First-principles data

ordered Cs0.5Rb0.5PbBi (Imm2, no. 44) by r2SCAN shifted to the HSE06 gap+SOC => computed absorption onset relative to the band gap 0.35 eV, optical absorption edge at 10 μm⁻¹ (direct transitions only) 1.08 eV, coefficient of direct absorption for 589 nm light 63 per μm, η_max of an ideal 0.5 μm thick solar cell (direct transitions only) 9.9 %
Tl2HfSb2O6 (C2/m) by r2SCAN+rVV10 shifted to the HSE06 gap => computed absorption onset relative to the band gap 0.58 eV, optical absorption edge at 10 μm⁻¹ (direct transitions only) 3.20 eV, coefficient of direct absorption for 589 nm light 1.5 per μm, η_max of an ideal 0.5 μm thick solar cell (direct transitions only) 14.1 %